DFT results

formula	system	method	shortest S–Ir interatomic distance involving the solute [Å]	net atomic charge of the S solute (Bader) [e]	Voronoi cell volume of the S solute [Å3]
sulfur impurity at the CSL Σ9 (114)[1-10] symmetric tilt boundary in fcc iridium	lowest-energy site, one solute atom per 1.25 nm²	DFT (r2SCAN)	2.23	-0.28	12.1